Computed values

DFT-PBEsol gives CsPbBrCl2 in P4/mmm an electron effective mass of 0.19 mₑ. PBE+D3(BJ) gives β-Mg2P2O7 in C2/m (+0.8% biaxial strain in the (001) plane) an electron effective mass of 0.45 mₑ. PBE+D3(BJ) gives Ga2SeS in P3m1 (-4.5% biaxial strain in the (0001) plane) an electron effective mass of 0.48 mₑ. DFT-r2SCAN gives CdGeO3 in R-3c (+2% equibiaxial strain in (0001)) an electron effective mass of 0.19 mₑ. DFT-PBE predicts that ZrGe2N4 in R3m has an electron effective mass of 0.16 mₑ. DFT-PBE gives Ga3P2As in P3m1 an electron effective mass of 0.07 mₑ. DFT-PBE predicts that CuV2O6 in C2/m (remark: doubtful) has an electron effective mass of 5.69 mₑ. GLLB-SC predicts that trigonal Se in P3_121 (under uniaxial strain of -1% in the [11-20] direction) has an electron effective mass of 0.22 mₑ. In the lab, Si3N4 (amorphous) shows an electron mass of 0.5 m_e (film, approximate value). PBE+D3(BJ) gives alpha-Si3N4 in P31c (-1% equibiaxial strain in (0001)) an electron effective mass of 0.70 mₑ. DFT-PBEsol gives Na2TiMoO6 in R3 (+3% biaxial strain in (0001), no Poisson relaxation) (remark: doubtful) an electron effective mass of 1.51 mₑ. DFT-PBEsol predicts that ScPb2SbO6 in P4/mmm (under uniaxial strain of -1% in the [110] direction) has an electron effective mass of 0.28 mₑ. WC gives GeHf3O8 in C2 an electron effective mass of 0.81 mₑ. DFT-PBEsol gives GaAlB2N4 in Amm2 (ε = +2% along [100], all other strain components zero) (remark: doubtful) an electron effective mass of 0.47 mₑ. DFT-r2SCAN predicts that GeSi5N8 in Pm has an electron effective mass of 0.45 mₑ. SCAN predicts that Pb2HfSnO6 in I4mm has an electron effective mass of 0.33 mₑ. DFT (LDA) predicts that SbSBr in Pnma (-1.2% equibiaxial strain in (100)) has an electron effective mass of 0.31 mₑ. DFT-PBE gives La2AlLuO6 in Pm (-0.8% equibiaxial strain in (001)) an electron effective mass of 0.53 mₑ. PBE+D3(BJ) predicts that CaMgCd2Cl8 in P2/m (+3.38% [010]/[100] shear strain) has an electron effective mass of 0.47 mₑ. r²SCAN+D3(BJ) gives Rb2CdF2Cl2 in P4/mmm an electron effective mass of 0.49 mₑ. GFN1-xTB (tight binding) gives SiGe in Imm2 (remark: doubtful: the gap is so narrow that the bands may be inverted) an electron effective mass of 0.26 mₑ. PW91 predicts that Cs2LiInCl4 in P4mm (on the lattice of Cs2LiAgCl4) has an electron effective mass of 0.54 mₑ. DFT-PBEsol predicts that Na5AgTe3 in P-62m has an electron effective mass of 0.17 mₑ. DFT-PBE predicts that Na3LiZn2S4 in Imm2 (ε = +2.4% along [100], all other strain components zero) has an electron effective mass of 0.23 mₑ. rSCAN gives CaCdBe6S8 in P-42m an electron effective mass of 0.56 mₑ.